{"formula": "rhombohedral La3 Sb1 Se4 Sr1", "sg": "R3", "xc": "r2SCAN+rVV10", "E_form [eV per atom]": -2.12}
{"formula": "LaNb2O6", "sg": "C2/m", "xc": "r2SCAN", "average volume per atom [Å3/atom]": 14.2}
{"formula": "rhombohedral F4 Mn1 Pd1", "sg": "R3̄", "xc": "r2SCAN+U+rVV10", "B0 [GPa]": 116}
{"formula": "orthorhombic Al1 Fe4 La2 Si3", "sg": "Amm2", "xc": "r2SCAN", "mass density [g cm⁻³]": 5.70, "signed distance to the hull of all other phases (positive above) [meV/atom]": 118, "energy of cohesion [eV per atom]": 4.79, "electronic DOS g(EF) [per eV per atom]": 0.58}
{"formula": "tetragonal Al1 Ni1 P4 Si2", "sg": "I4̄2m", "xc": "r2SCAN", "mass density [g cm⁻³]": 3.08, "signed distance to the hull of all other phases (positive above) [meV/atom]": 62, "energy of cohesion [eV per atom]": 4.26, "electronic DOS g(EF) [per eV per atom]": 0.43}
{"formula": "tetragonal Ir1 K1 O4", "sg": "I4₁/amd", "xc": "r2SCAN", "E_form [eV per atom]": -0.88}
{"formula": "Cu2CrV3S8", "sg": "R-3m", "xc": "r2SCAN+rVV10", "largest atom-resolved magnetic moment [μ_B]": 2.73, "magnetisation μ0M [T]": 0.35, "magnitude of the spin polarization at the Fermi level [%]": 93, "FM stabilisation energy against the most favourable competing order [meV per magnetic atom]": 24}
{"formula": "monoclinic Ge1 Pd5", "sg": "C2/m", "xc": "r2SCAN", "magnetization M [μB per atom]": 0.00}
{"formula": "In8C", "sg": "P42/mcm", "xc": "r2SCAN", "average volume per atom [Å3/atom]": 25.4}
{"formula": "rhombohedral Co4 Zn1", "sg": "R3̄m", "xc": "r2SCAN", "remark": "the magnetic order is undecided", "largest atom-resolved magnetic moment [μ_B]": 1.93, "magnetisation μ0M [T]": 0.00, "magnitude of the spin polarization at the Fermi level [%]": 0.00, "FM stabilisation energy against the most favourable competing order [meV per magnetic atom]": -2}
{"formula": "tetragonal Al4 Bi1 Sc1", "sg": "I4/mmm", "xc": "r2SCAN+rVV10", "E_form [eV per atom]": -0.29}
{"formula": "triclinic Au7 Pd4 Y1", "sg": "P1̄", "case": "(011)-oriented surface", "xc": "r2SCAN", "surface energy [J/m2]": 1.08}